| compound | system | method | remark | binding energy (positive if bound) relative to interstitial H 2.8 Å into the amorphous SiO2 (Fermi level at mid-gap of orthorhombic Hf0.5Zr0.5O2) [eV] |
|---|---|---|---|---|
| V_O–H pair near the orthorhombic Hf0.5Zr0.5O2(100)/amorphous SiO2 heterointerface | distance from interface 1 into the amorphous SiO2: 1.9 Å | DFT (r2SCAN) | one site in one model; the passivant doesn't stay bonded at the defect; not checked against measurements | 0.98 |